Computed values

gaseous InH2(hmds), name: (bis(trimethylsilyl)amido)dihydridoindium by PBE0-D3(BJ)//ωB97X-D3(BJ) (remark: not checked against measurements) → vertical ionization energy 8.00 eV, adiabatic ionization energy 7.51 eV, adiabatic electron affinity 0.87 eV, anion vertical detachment energy 1.83 eV
gaseous GeF4(NCMe), name: (acetonitrile)tetrafluorogermanium by B2GP-PLYP-D3(BJ)//ωB97X-D3(BJ) (remark: not checked against measurements) → vertical ionization energy 13.72 eV, adiabatic ionization energy (the cation is in loosely held pieces) 11.84 eV, adiabatic electron affinity (the anion is in loosely held pieces) 1.62 eV, anion vertical detachment energy (the anion is in loosely held pieces) 4.22 eV
gaseous BiBr3, name: bismuth tribromide by ωB97M-V//ωB97X-D3(BJ) (remark: not checked against measurements) → vertical ionization energy 10.06 eV, adiabatic ionization energy 9.72 eV, vertical electron affinity 1.60 eV, adiabatic electron affinity 2.47 eV, anion vertical detachment energy 3.97 eV
gaseous AsCl2(SMe), name: dichloro(methanethiolato)arsine by r²SCAN-D4//ωB97X-D3(BJ) (remark: not checked against measurements) → vertical ionization energy 9.37 eV, adiabatic ionization energy 8.96 eV, vertical electron affinity 0.32 eV, adiabatic electron affinity 1.73 eV, anion vertical detachment energy 2.96 eV
gaseous Ti(SiH3)Cl3, name: trichloro(silyl)titanium by B2GP-PLYP-D3(BJ)//ωB97X-D3(BJ) (remark: not checked against measurements) → vertical ionization energy 9.60 eV, adiabatic ionization energy (the cation is rearranged) 7.91 eV, vertical electron affinity 1.90 eV, adiabatic electron affinity 2.48 eV, anion vertical detachment energy 2.87 eV
gaseous Ga(vinyl)3, name: trivinylgallium by CCSD(T)//ωB97X-D3(BJ) (remark: not checked against measurements) → vertical ionization energy 9.79 eV, adiabatic ionization energy 8.87 eV, adiabatic electron affinity 0.27 eV, anion vertical detachment energy 0.75 eV
gaseous ReBr3, name: rhenium tribromide by PBE0-D3(BJ)//ωB97X-D3(BJ) (remark: not checked against measurements) → vertical ionization energy 8.44 eV, adiabatic ionization energy 7.93 eV, vertical electron affinity 2.39 eV, adiabatic electron affinity 2.50 eV, anion vertical detachment energy 2.98 eV
gaseous SiFCl2I, name: dichlorofluoroiodosilane by ωB97M-V//ωB97X-D3(BJ) → vertical ionization energy 10.26 eV, adiabatic ionization energy 9.85 eV